YScTa$_{2}$O$_{8}$ in P2, uniaxial [100] strain of -0.75% by DFT-LDA => calculated energy gap 4.1 eV
InGaAlN$_{3}$ in P3m1 by GGA-PBEsol => elastic stiffness constant C$_{13}$ 96.30 GPa, elastic stiffness constant C$_{33}$ 344.1 GPa, elastic stiffness constant C$_{44}$ 68.27 GPa
Sb$_{3}$GaP$_{4}$ in Cm, in the unit cell of In$_{3}$GaP$_{4}$ by vdW-DF-cx => N(E) within ~0.2 eV of E$_{F}$ 0.412 states/eV per atom
PbCr$_{2}$GeO$_{6}$ in P4mm by LAK => calculated energy gap 0.0 eV
BaCu$_{2}$O$_{2}$ in I4$_{1}$/amd, -4.5% (100) biaxial strain, out-of-plane dimension fixed by GGA-PBE (remark: doubtful) => mean in-plane normal stress in the tension-positive convention -11.33 GPa
ordered SnZr$_{0.5}$Ti$_{0.5}$O$_{3}$ in I4mm by SevenNet-0 (machine-learned potential) => ΔH$_{f}$ -2.4 eV atom⁻¹
Bi in Pm$\bar{3}$m, P = 10 GPa by LAK (remark: doubtful) => N(E) within ~0.2 eV of E$_{F}$ 0.480 states/eV per atom
InAl$_{5}$Sb$_{6}$ in P31m, -2.4% (10$\bar{1}$0) biaxial strain by GLLB-SC => calculated energy gap 1.2 eV
ordered BaHfSe$_{1.5}$Te$_{1.5}$ in P$\bar{6}$m2 by GGA-PBE => ΔH$_{f}$ -1.3 eV atom⁻¹
CaTaPd4P4 in C2/m by GGA-PBEsol => N(E) within ~0.2 eV of E$_{F}$ 0.242 states/eV per atom
NaS in P63/mmc, started as NiAs type by PBE+D3(BJ) => N(E) within ~0.2 eV of E$_{F}$ 0.764 states/eV per atom, average electron speed at the Fermi level 4.095 10⁵ m/s
ordered Hf$_{0.25}$Zr$_{0.75}$O$_{2}$ in I$\bar{4}$2m, +1.6% (110) biaxial strain, out-of-plane dimension fixed by PET-OMAD-S (machine-learned potential) => energy relative to the unstrained structure 6.632 meV per atom, mean in-plane normal stress in the tension-positive convention 5.656 GPa